Calculations on the (110) AgSeY2 surface (#63) (slab thickness = 7.8 Å) with r2SCAN yield a work function Φ of 2.89 eV.